Simulation summary

TS1 structure for attack of HCl on InCl₂(H₂O)-AsH₂ (a molecular model of InAs) leading to In–As cleavage in water, 3 further explicit waters, etchant at 1 mol/L, its parts already together, a path on which the metal first binds the new group; at this point: In-Cl forms by B3LYP-D4/C-PCM => In–As distance to the leaving group 2.592 Å, imaginary frequency magnitude 59 cm^-1, bond-forming In–Cl distance 3.133 Å, ∠(forming bond, bond to LG) 85 deg
amorphous multicomponent oxide with In, Ga and Zn cations in a mole ratio of 4:1:1, O atom (bonded to 2 Ga and 1 Zn; 2.64 Å from the defect) at an O vacancy holding one H (charge +1; as H on metal; the missing O was bonded to 2 In and 2 Ga; nearest metals Ga at 1.8 Å, Ga at 2.0 Å, In at 2.3 Å, In at 2.4 Å and Ga at 3.4 Å) by r²SCAN (remark: not checked against measurements; a learned potential made the glass; without the cell's charged background, about 0.2 eV higher per unit of positive charge; with the core hole its sign may differ) => initial-state contribution to the O 1s binding energy shift from the average over O atoms in the defect-free film 0.05 eV, initial-state chemical shift of the O 1s XPS binding energy from the same atom's defect-free value 0.25 eV